{"formula": "CHNH2* → NH2* + CH* on Si-terminated NiSi2(111)", "xc": "harmonic transition-state theory on r2SCAN+rVV10//rev-vdW-DF2", "remark": "the same calculation in rev-vdW-DF2 missed its lab check on barriers", "log10 of the forward rate coefficient in s⁻¹ at 200 °C": 0.5, "log10 of the forward rate coefficient in s⁻¹ at 300 °C": 2.6, "log10 of the forward rate coefficient in s⁻¹ at 400 °C": 4.1, "log10 of the reverse rate coefficient in s⁻¹ per surface site at 300 °C, for unit coverages of the reacting species": -1.5}
{"formula": "single Sr atom on freestanding 1H-TaS2 monolayer with an S divacancy formed by removing the top and bottom S atoms of one column", "case": "activated state for permeation through the membrane", "xc": "rev-vdW-DF2", "distance of the atom from the monolayer mid-plane [angstrom]": 0.04, "Sr Bader charge [e]": 1.30, "Hirshfeld moment on Sr [μB]": 0.00, "M_tot [μB]": 0, "shortest Sr–S distance d_min [angstrom]": 2.78, "shortest Sr–Ta distance d_min [angstrom]": 3.13}
{"formula": "H-covered (000-1) surface of 4H-SiC", "case": "reaction SiCl2(g) + H* → SiHCl2* (insertion in a surface bond) at a surface C atom, 0.98 nm² surface cell", "xc": "r2SCAN+rVV10", "R(Si-C) in the transition-state geometry, new bond [angstrom]": 2.25, "R(Si-H) in the transition-state geometry, new bond [angstrom]": 1.52, "TS bond length of the C–H bond that is cleaved [angstrom]": 1.49, "lower bound on the imaginary frequency of the transition state [cm⁻¹]": 1313}
{"formula": "Co solute at the (11-23)[1-100] symmetrical tilt grain boundary in hcp Ru", "case": "Ru substitutional site, 1.7 Å off the boundary plane, 1 solute/0.83 nm²", "xc": "DFT-r2SCAN", "remark": "this method missed its lab check", "energy change on moving the solute from a substitutional site in bulk Ru to the segregation site [eV]": -0.33}
{"formula": "Ni(iPr-dad)2/Si2H6 thermal ALD process for NiSi on NiSi(111) with mixed Ni/Si termination", "case": "doses: 10 Pa for 2 s then 100 Pa for 10 s, with 5 s purges, iPr-dad: 1,4-diisopropyl-1,4-diazabutadiene", "xc": "a mean-field microkinetic model on RPBE//rev-vdW-DF2 (worse than guessing on published processes)", "remark": "this model missed its lab check; growth from the precursor alone may be false; the model has no sink for the precursor's carbon, so any that stays limits growth; no growth of NiSi; that may be false, as this functional puts deposition too far uphill", "net growth per cycle (GPC) of Ni at 100 °C [atoms/nm²]": 0.00, "net growth per cycle (GPC) of Si at 100 °C [atoms/nm²]": 0.00, "net growth per cycle (GPC) of Ni at 400 °C [atoms/nm²]": 0.00, "net growth per cycle (GPC) of Si at 400 °C [atoms/nm²]": 0.00}
{"formula": "amorphous In-Ga-Zn oxide (In:Ga:Zn = 2:1:2)", "case": "Zn atom (bonded to 4 O at 1.88 to 1.97 Å), defect-free, quenched sample 2", "xc": "LAK on r2SCAN geometries", "remark": "such values missed their lab check; a learned potential made the glass", "C_Q(⁶⁷Zn) [MHz]": -16.0}
{"formula": "amorphous TiO2 with 4.1 OH/nm²", "case": "full inhibitor layer of butanethiol (bound by BuSH + OH* → C4H9S* + H2O), supercell area 1.46 nm², surface density 2.7 molecules per nm²", "xc": "rev-vdW-DF2//r2SCAN+rVV10", "remark": "r2SCAN+rVV10 missed its lab check on layers' densities and losses; one patch of a glass that a learned potential made; the full layer is unfavourable at 200 °C and 100 Pa", "layer-averaged reaction energy per molecule [eV]": 0.04, "ΔE_rxn for re-adsorbing the most weakly bound molecule [eV]": 0.13}
{"formula": "Si3N4", "case": "silicon recoil atom, β-Si3N4 structure, bonded to 4 N, 182-atom cell at 0 K, kicked along [0.18 -0.36 0.18 -1], 49° from pointing at a bonded neighbour, on a line that passes 0.8 Å from the Si atom 4.1 Å ahead", "xc": "r2SCAN molecular dynamics", "remark": "not checked against measurements", "stored energy of the relaxed damage for a recoil energy of 67.5 eV [eV]": 9.49, "stored energy of the relaxed damage for a recoil energy of 74 eV [eV]": 12.15}
{"formula": "dissociation of InClI into InI and Cl in the gas phase", "xc": "B2GP-PLYP-D3(BJ)//ωB97X-D3(BJ)", "remark": "not checked against measurements", "bond dissociation energy at 0 K [eV]": 1.92}
{"formula": "α-Al2O3", "sg": "No. 167", "case": "vacancy–Zn complex (v_O–Zn_Al), charge state +1", "xc": "DFT-r2SCAN", "remark": "such values missed their lab check", "oxygen 1s initial-state core-level shift (CLS) in binding energy with respect to the pristine crystal, for the one atom with the lower value among 2 inequivalent types 3.0 Å from the center of the defect [eV]": -0.08, "O 1s BE(defective) − BE(pristine), initial state only, single atom, higher-valued of 2 kinds of site at 3.0 Å from the defect centre [eV]": 0.59, "defect-induced change in the 1s binding energy of one oxygen atom 3.2 Å from the center of the defect (initial-state model, relative to the perfect crystal) [eV]": 0.91, "defect-induced change in the 1s binding energy of one oxygen atom 3.4 Å from the center of the defect (initial-state model, relative to the perfect crystal) [eV]": 0.90, "defect-induced change in the 1s binding energy of one oxygen atom 4.5 Å from the center of the defect (initial-state model, relative to the perfect crystal) [eV]": 0.67}
{"formula": "a-InGaZnO (In:Ga:Zn = 2:1:1)", "case": "O atom (bonded to 2 In, 1 Ga and 1 Zn; 3.89 Å from the defect) at interstitial H (charge +1; as a hydroxyl; nearest metals Ga at 2.4 Å, In at 2.5 Å, Zn at 2.6 Å, In at 2.6 Å and Zn at 3.0 Å)", "xc": "DFT-r2SCAN", "remark": "such values missed their lab check; a learned potential made the glass", "¹⁷O quadrupole coupling constant (C_Q) [MHz]": 2.20, "EFG asymmetry parameter η": 0.73}
{"formula": "gaseous MeOCH2CH2OMe", "case": "name: 1,2-dimethoxyethane", "xc": "binary-encounter-Bethe (BEB) theory on Hartree-Fock orbitals with an ωB97M-V threshold", "remark": "not checked against measurements", "total electron ionization cross section at 70 eV [Å²]": 13.6, "total electron ionization cross section at 100 eV [Å²]": 13.6, "total electron ionization cross section at 200 eV [Å²]": 11.2, "total electron ionization cross section at 500 eV [Å²]": 6.75, "total electron ionization cross section at 1000 eV [Å²]": 4.13}
{"formula": "P21/c ZrO2 with 3.12% of the cations replaced by Mg and 6.25% by Nb", "case": "σ = 0, single SQS configuration, Zr29Nb2MgO64", "xc": "DFT-PBEsol", "mean static dielectric constant at fixed strain": 21.5, "smallest principal value of εr^S (static)": 17.4, "intermediate principal value of the clamped static dielectric tensor": 22.6, "largest principal static relative permittivity ε^S": 24.6}
{"formula": "aqueous equilibrium [MoO3(OH)]⁻ + C2H5NO2 ⇌ [MoO3(C2H4NO2)(H2O)]⁻", "case": "ligand, in any protonation state: glycinate", "xc": "ωB97M-V/SMD//B3LYP-D4 with 12 explicit outer waters", "remark": "not checked against measurements, and ωB97M-V/SMD's mean absolute error on binding constants is 1.8 log units", "base-10 logarithm of the equilibrium constant at 25 °C": 1.1, "ΔG° of reaction at 25 °C [kJ/mol]": -6.4}
{"formula": "the product complex of the gas-phase oxygen transfer Ir(acac)(CO)2 + N2O → IrO(acac)(CO)2 + N2", "case": "singlet; acac: acetylacetonate", "xc": "ωB97M-V//ωB97X-D3(BJ)", "remark": "not checked against measurements; spin-contaminated", "enthalpy change from the free reactants at 298 K [kJ/mol]": 78.3}
{"formula": "amorphous Ta2O5", "case": "one Ar atom, at one cell's bottleneck, in a ring of 5 Ta and 5 O atoms, centred 1.99 Å from the nearest atom of the undisturbed glass, closest contact Ar to O 2.47 Å, at the transition state", "xc": "r2SCAN+rVV10", "remark": "a learned potential made the glass; bonds of the glass change", "highest harmonic eigenfrequency of the guest with the glass immobilised [cm⁻¹]": 280, "2nd highest harmonic eigenfrequency of the guest with the glass immobilised [cm⁻¹]": 260}
{"formula": "gas-phase dissociative electron attachment e⁻ + ScCl2(OMe) → ScCl(OMe) + Cl⁻", "xc": "PBE0-D3(BJ)//ωB97X-D3(BJ)", "remark": "not checked against measurements", "thermodynamic threshold (T = 0 K) [eV]": 1.67}
{"formula": "layer of CO adsorbed on the silicon/titanium-terminated (131) face of TiSi2 in the C54 structure (indexed with a < b < c)", "case": "surface cell area 1.11 nm²", "xc": "optB88-vdW//rev-vdW-DF2", "remark": "not checked against measurements", "average E_ads at 0.9 adsorbates/nm², negative for exothermic adsorption [eV]": -1.81, "average E_ads at 3.6 adsorbates/nm², negative for exothermic adsorption [eV]": -1.48, "average E_ads at 5.4 adsorbates/nm², negative for exothermic adsorption [eV]": -1.37, "average E_ads at 7.2 adsorbates/nm², negative for exothermic adsorption [eV]": -1.32, "average E_ads at 9.0 adsorbates/nm², negative for exothermic adsorption [eV]": -1.23, "average E_ads at 10.9 adsorbates/nm², negative for exothermic adsorption [eV]": -1.09}
{"formula": "gaseous WF4(NEt2)", "case": "name: (diethylamido)tetrafluorotungsten", "xc": "ωB97M-V//ωB97X-D3(BJ)", "remark": "not checked against measurements", "adiabatic EA [eV]": 1.50}
{"formula": "the gas-phase protolysis Mo(CH2CHCH2)Cp(CO)2 + CH3OH → Mo(CH3O)Cp(CO)2 + CH3CHCH2", "xc": "ωB97M-V//ωB97X-D3(BJ)", "remark": "this method missed its lab check on activation energies; part of the path wasn't followed, so the barrier may be higher", "activation enthalpy at 298 K relative to the separated reactants on the singlet surface [kJ/mol]": 92.1}
{"formula": "gas-phase reaction ScCl → Sc + Cl", "xc": "a collision-limit estimate on r2SCAN-D4//PBE0-D3(BJ)", "remark": "not checked against measurements; a ground state's spin is unsure", "upper limit of log10 k∞ (k∞ in s⁻¹) at 200 °C": -37.6, "upper limit of log10 k∞ (k∞ in s⁻¹) at 300 °C": -28.4, "upper limit of log10 k∞ (k∞ in s⁻¹) at 400 °C": -21.9}
{"formula": "Al adatom on Al-terminated A15 Mo3Al(110)", "case": "ideal surface with the energetically preferred termination", "xc": "DFT-PBEsol", "remark": "not checked against measurements; this ideal face wouldn't be stable in equilibrium", "E_form^eff (T = 300 °C, vs. bulk crystal at exact stoichiometry) [eV]": 0.01}
{"formula": "polar orthorhombic (Pca21) Hf0.5Zr0.5O2 with Ga on 6.25% of the cation sites and Ta on 6.25% of the cation sites", "case": "stress-free, one quasi-random Hf14Zr14Ga2Ta2O64 cell", "xc": "DFT-r2SCAN", "mean static dielectric constant at fixed strain": 24.7, "low-frequency dielectric constant along [100], the long axis, at constant strain": 20.4, "κ along b (static, fixed strain)": 27.4, "static relative permittivity εr along the polar c-axis at constant strain": 26.4}
{"formula": "amorphous indium zinc oxide with an atomic In:Zn ratio of 1:2", "case": "In atom (neighbours O at 2.06, 2.13, 2.18, 2.32 and 2.43 Å; nearest metal In at 3.18 Å; 6.34 Å from the defect) at an O vacancy (charge +1; the missing O was bonded to 1 In and 3 Zn; nearest metals Zn at 1.7 Å, In at 1.8 Å, Zn at 2.2 Å, Zn at 2.7 Å and In at 3.2 Å)", "xc": "HSE06 on r2SCAN geometries", "remark": "a learned potential made the glass; it may ionize in a larger cell; this form is never the stable one in HSE06", "local s spin magnetization inside the PAW sphere [electrons]": 0.002, "atomic p spin population (PAW sphere) [electrons]": 0.000, "net spin of d character in the atom's projector augmented-wave sphere [electrons]": 0.000}
{"formula": "3-layer stack of H-MoTe2 in AbA BcB CbC stacking", "case": "stacking sequence read from the bottom up, capital letters denote anions", "xc": "r2SCAN+rVV10", "lattice constant set equal to that of the freestanding monolayer [angstrom]": 3.536}
{"formula": "θ-CuAl2 with Ta substituted on Al sites at the (101)[010] symmetric tilt grain boundary", "case": "one solute per 0.92 nm² of boundary area", "xc": "DFT-PBEsol", "remark": "not checked against measurements; a lower structure of the clean boundary exists", "energy change on moving the solute from a substitutional site in bulk CuAl2 to the most stable segregation site [eV]": -0.09}
{"formula": "the a fault with a vector of about [0.61 -0.59 0.55], which began as the antiphase boundary on (2 3 1) with displacement vector 1/2[1 -1 1] in CsCl-type RuAl", "xc": "DFT-PBEsol", "remark": "not checked against measurements; it slid to another displacement vector as it relaxed", "anti-phase boundary energy [J/m2]": 0.843}
{"formula": "CH3C(CH2)CH3 adsorbed on Si-terminated TaSi2(10-12)", "xc": "rev-vdW-DF2", "remark": "this method missed its lab check on binding energies", "harmonic Gibbs free energy of adsorption at 10 Pa and 200 °C [eV]": 0.43, "harmonic Gibbs free energy of adsorption at 10 Pa and 300 °C [eV]": 0.71, "harmonic Gibbs free energy of adsorption at 10 Pa and 400 °C [eV]": 0.99}
{"formula": "CH2CHCH2* dissociation to CH2CHCH* + H* at the (111) surface of iridium", "xc": "optB88-vdW//rev-vdW-DF2", "remark": "not checked against measurements", "reaction energy at infinite separation of the adsorbed species [eV]": -0.02}
{"formula": "otherwise clean GaN(10-10)", "case": "reaction Al(CH3)2* → AlCH3* + CH3* (decomposition of an adsorbed fragment; the group's CH3 moves to a surface Ga atom that is three or more bonds from its site, and its Al atom bonds to a surface N atom that is two bonds from its site) at two bonded surface atoms (Ga-H and N-Al(CH3)2), 1.32 nm² cell", "xc": "r2SCAN+rVV10", "remark": "this method missed its lab check on barriers; no saddle was found", "ΔE‡ (from the start of the path) [eV]": 0.00}
{"formula": "ZnInGaO4", "sg": "No. 160", "case": "Al atom occupying an In lattice site (Al_In), ordered structure, neutral charge state", "xc": "DFT-r2SCAN", "d(Al–O) for the 3 closest O atoms [angstrom]": 1.98, "spring constant along the Al–O axis for each of the 3 nearest O atoms [eV/Å²]": 1.5, "4th to 6th shortest Al–O interatomic distance [angstrom]": 2.00, "Al–O stretching force constant for the 4th to 6th nearest O atoms [eV/Å²]": 0.7}
{"formula": "MoCl5 + H → MoCl4 + HCl reaction with all species adsorbed on Mo(321)", "xc": "optB88-vdW//rev-vdW-DF2", "remark": "this method puts whole depositions too far uphill", "reaction energy at infinite separation of the adsorbed species [eV]": 1.57}